Computed values

| formula | symmetry | method | unscreened plasma frequency [eV] | Fermi velocity v_F (rms) [×10⁵ m/s] | ρλ [×10⁻¹⁶ Ω m²] | plasma frequency along the direction where it is lowest [eV] | maximum plasma frequency [eV] | ρ_0λ along the best axis [×10⁻¹⁶ Ω m²] |
|---|---|---|---|---|---|---|---|---|
| Zn2Au4Sr2Ba3 | P-3m1, no. 164 | r2SCAN+rVV10 | 2.76 | 3.97 | 29.5 | 2.17 | 3.01 | 26.6 |
| ZnCuCoLa2 | P2_1/m, no. 11 | r2SCAN | 2.76 | 3.05 | 21.1 | 2.13 | 3.22 | 16.2 |